Simulation summary

magnesium boride (Mg7B) (I4/mmm, no. 139) was studied in r2SCAN, where its crystallographic density Dx equals 1.80 g cm⁻³, its E_compound − E_competing phases equals 238 meV per atom, its cohesive energy equals 2.07 eV/atom and its N(EF) equals 0.39 per eV per atom.
Within r2SCAN+rVV10, indium niobium telluride (InNbTe3) (P-1, no. 2) is found to have a crystallographic density Dx of 6.11 g cm⁻³, an E_compound − E_competing phases of 129 meV per atom, a cohesive energy of 3.76 eV/atom and a N(EF) of 0.37 per eV per atom.
Within r2SCAN+rVV10, MnSc2Se4 (C2/m) is found to have a crystallographic density Dx of 4.81 g cm⁻³ and a cohesive energy of 4.91 eV/atom.
In experiments on LiCl (Fm-3m), the density is 2.07 g/cm³ (cubic, 298 K) and the cohesive energy is 165.2 kcal/mol. Within r2SCAN+rVV10, rock salt lithium chloride is found to have a crystallographic density Dx of 2.15 g cm⁻³, an E_compound − E_competing phases of -2022 meV per atom and a cohesive energy of 3.59 eV/atom.
CoNi (P-6m2) was studied in r2SCAN, where its crystallographic density Dx equals 9.22 g cm⁻³, its E_compound − E_competing phases equals 31 meV per atom, its cohesive energy equals 4.68 eV/atom and its N(EF) equals 0.92 per eV per atom.
Within r2SCAN, cobalt aluminum oxide (CoAlO3) (P6_3/mmc, no. 194) is found to have a crystallographic density Dx of 4.97 g cm⁻³ and a cohesive energy of 5.59 eV/atom.
In experiments on MoOCl2 (C2/m), the density is 3.9 g/cm³ (monoclinic). Within r2SCAN+rVV10, molybdenum oxydichloride (MoOCl2) (C2/m, no. 12) is found to have a crystallographic density Dx of 4.01 g cm⁻³, an E_compound − E_competing phases of -15 meV per atom, a cohesive energy of 4.44 eV/atom and a N(EF) of 0.28 per eV per atom.
iron tin germanide (FeSn2Ge) (P-3m1, no. 164) was studied in r2SCAN, where its crystallographic density Dx equals 5.88 g cm⁻³, its E_compound − E_competing phases equals 79 meV per atom, its cohesive energy equals 3.71 eV/atom and its N(EF) equals 0.34 per eV per atom.
Within r2SCAN, RbK2LiGe3Si (P212121) is found to have a crystallographic density Dx of 2.88 g cm⁻³, an E_compound − E_competing phases of 2 meV per atom and a cohesive energy of 2.83 eV/atom.
cobalt zinc silicide (CoZn2Si) (F-43m, no. 216) was studied in r2SCAN, where its crystallographic density Dx equals 7.47 g cm⁻³, its E_compound − E_competing phases equals 400 meV per atom, its cohesive energy equals 2.92 eV/atom and its N(EF) equals 0.37 per eV per atom.
Within r2SCAN, rubidium titanium telluride (RbTiTe2) (C2/c, no. 15) is found to have a crystallographic density Dx of 4.06 g cm⁻³, an E_compound − E_competing phases of -2 meV per atom and a cohesive energy of 3.56 eV/atom.
Within r2SCAN, zirconium aluminum germanide (Zr6AlGe) (P4_2, no. 77) is found to have a crystallographic density Dx of 6.24 g cm⁻³, an E_compound − E_competing phases of 52 meV per atom, a cohesive energy of 5.61 eV/atom and a N(EF) of 0.94 per eV per atom.